r2SCAN+rVV10 run on bare α-quartz SiO2(0001), closed by siloxane bridges, etch step (*O)4Si + HF(g) + HF(g) → (*O)3SiF + *OH + HF(g) (HF breaking the Si-O back bond, with a second HF as the proton's relay), 1.44 nm² cell (remark: this method missed its lab check on barriers; a higher saddle may lie on the way; a lower path may exist) finished: activation barrier relative to the adsorbed reactants = 2.93 eV, energy of the transition state with respect to the infinitely separated reactants = 2.22 eV, backward barrier from the surface-bound products = 3.16 eV
r2SCAN+rVV10 run on ZrO₂(1̄11) (monoclinic phase, bare surface), reaction Zr(OCH3)2* + CH3OH(g) → Zr(OCH3)3* + H* (on O) at a top Zr atom (originally bonded to 6 O), simulation cell with a 1.33 nm² cross-section parallel to the surface (remark: not checked against measurements; a state may be metastable) finished: ligand-uptake reaction energy = -1.10 eV
r2SCAN+rVV10 run on free-standing (112)-oriented anatase TiO₂ film (I41/amd, 6 cation layers thick), adsorbate density 1 HCl/29 Å² on each face (remark: not checked against measurements) finished: mean metal–ligand bond length of surface OH species attached to 2 metal centres = 1.96 Å, mean Bader charge of surface μ_2-OH = -0.60 e
RPBE run on iridium in Fm3̄m, under uniaxial strain perpendicular to (100), in-plane lattice parameters fixed finished: tensile stress (true) at 1.2% extension = 6.45 GPa, tensile stress (true) at 3% extension = 15.2 GPa, tensile stress (true) at 6% extension = 27.4 GPa, tensile stress (true) at 9% extension = 36.8 GPa
DD-RSH-CAM run on hafnia in Pca2₁, Ir_Hf defect finished: lowest stable charge state = -3 e
transition-state theory on ωB97M(2)//PBE0-D3(BJ) run on gas-phase reaction AlH2(NEtMe) → AlH + HNEtMe (remark: not checked against measurements; the program warned about an electronic state) finished: lg(k∞/s⁻¹) at T = 200 °C = -18.7, lg(k∞/s⁻¹) at T = 300 °C = -13.2, lg(k∞/s⁻¹) at T = 400 °C = -9.3
r2SCAN+rVV10 run on clean GaN(112̄0) slab, reaction GaH(g) → GaH* (adsorption of a growth species), calculated in a cell of 1.14 square nanometers finished: change in the cell's outward dipole (with the molecule adsorbed, from the slab before adsorption) = 0.15 e Å
B2GP-PLYP-D3(BJ)//ωB97X-D3(BJ) run on gas-phase dissociation Si(nPr)(OMe)2 → Si(nPr)(OMe) + OCH3 (remark: not checked against measurements) finished: bond dissociation energy at 0 K = 3.41 eV
r2SCAN meta-GGA run on amorphous gallium-zinc oxide (1:1 Ga:Zn), O atom (bonded to 1 Ga and 3 Zn; 3.73 Å from the defect) at interstitial H (charge -1; as H on metal; nearest metals Zn at 1.7 Å, Zn at 1.8 Å, Ga at 2.5 Å, Zn at 3.1 Å and Ga at 3.3 Å) (remark: not checked against measurements; a learned potential made the glass; usually not the lowest form at this charge; without the cell's charged background, about 0.2 eV higher per unit of positive charge; with the core hole its sign may differ) finished: initial-state oxygen 1s core-electron binding energy minus its mean value in the film without defects = -0.19 eV, initial-state O 1s core-level binding energy shift relative to the same atom in the defect-free structure = -0.17 eV
r2SCAN meta-GGA run on Ge in Fd-3m, under a constant hydrostatic tension of 2 GPa, in shear on (111) along [11-2], other stresses relaxed, stress and strain counted from the hydrostatic state finished: interatomic distance of the Ge-Ge neighbours stretched most by the load at 0% strain in shear = 2.485 Å, interatomic distance of the Ge-Ge neighbours stretched most by the load at 1.4% strain in shear = 2.489 Å, interatomic distance of the Ge-Ge neighbours stretched most by the load at 3.5% strain in shear = 2.496 Å, interatomic distance of the Ge-Ge neighbours stretched most by the load at 7% strain in shear = 2.507 Å, interatomic distance of the Ge-Ge neighbours stretched most by the load at 10.5% strain in shear = 2.517 Å, interatomic distance of the Ge-Ge neighbours stretched most by the load at 14% strain in shear = 2.526 Å
r2SCAN meta-GGA run on Ag at the coincidence interface of Cu(111) with N-terminated TiN(111), substituting on the most compressed Cu site, one solute atom per 0.66 nm², matched at 4:3 surface cells, rotated by 30°, TiN strained by -2.4% and -2.4% (remark: not checked against measurements; an idealized interface, with no sites tried inside the TiN) finished: segregation energy ΔE_seg from a bulk Cu substitutional site (negative if bound) = 0.41 eV
DFT (PBEsol) run on Cu₂Al₃ in P3̄m1, Alᵢ defect (remark: the same calculation in r2SCAN missed its lab check on diffusion in compounds) finished: migration barrier perpendicular to the c axis = 0.51 eV, sum of defect formation energy and basal-plane migration barrier, stoichiometric crystal at 300 °C = 1.85 eV, migration energy along the c axis = 0.59 eV, activation energy for diffusion along c (formation + migration), stoichiometric crystal at 300 °C = 1.93 eV